At the r²SCAN level, SrPd2Al2 (space group P4/nmm) shows an elastic constant C11 of 124 GPa, an elastic constant C12 of 59.4 GPa, an elastic constant C13 of 74.7 GPa, an elastic constant C33 of 107 GPa, an elastic constant C44 of 32.7 GPa and an elastic constant C66 of 14.5 GPa. According to r²SCAN, Al12Ta (space group Im-3, cubic) has a calculated E_gap of 0.00 eV. At the r²SCAN level, InAuS2 (space group P2/c, monoclinic) shows a me* of 0.27 m0. At the r²SCAN+U level, NiFe3V2P6O24 (space group P1, triclinic) shows a magnetic moment per atom of 0.00 μB per atom. According to r²SCAN, Sn3ZnTi12 (space group Pmmm, orthorhombic) has an EFG Vzz (Zn) of -0.31 ×10²¹ V/m², an asymmetry parameter η of the Zn EFG tensor of 0.49, an absolute value of eQV_zz/h at the zinc nucleus of 0.925 MHz and a max. NQR freq. (Zn) of 0.266 MHz. According to r²SCAN, Ga2PdRhCa (space group I-4m2, tetragonal) has a resistivity–mean free path product along the worst axis of 16.7 ×10⁻¹⁶ Ω m². According to r²SCAN+U+rVV10, Li2MnUCl8 (space group P2/m) has an electron effective mass me* along the b direction of 6.9 m0. At the r²SCAN+rVV10 level, C5H11NO (space group Fdd2) shows an average Bader volume of C of 7.6 Å3, an average Bader volume of H of 6.3 Å3, an average Bader volume of O of 15.8 Å3 and an average Bader volume of N of 12.5 Å3. At the r²SCAN level, CaLa2GeO6 (space group R-3) shows an elastic constant C11 of 244 GPa, an elastic constant C12 of 100 GPa, an elastic constant C13 of 87.1 GPa, an elastic constant C33 of 240 GPa, an elastic constant C44 of 47.3 GPa and an elastic constant C14 of -20.3 GPa. According to r²SCAN, Au9Ag2Ca3 (space group Immm, orthorhombic) has a reflectivity for light of wavelength 450 nm of 47 %, a reflectivity for light of wavelength 550 nm of 59 %, a reflectivity for light of wavelength 633 nm of 67 % and a reflectivity for light of wavelength 650 nm of 69 %. At the r²SCAN level, ZnPt2Ba2 (space group Immm, orthorhombic) shows an interband contribution to ε2 at 0.5 eV of 32, an interband contribution to ε2 at 0.75 eV of 26, an interband contribution to ε2 at 1 eV of 16, an interband contribution to ε2 at 1.25 eV of 14, an interband contribution to ε2 at 1.5 eV of 12 and an interband contribution to ε2 at 2 eV of 12. At the r²SCAN level, AlGa2Pt4Y (space group R-3m, rhombohedral) shows a width of the energy range where the principal components of Re ε differ in sign of 0.00 eV and an avg. Im ε_inter for λ from 800 to 2500 nm of 46.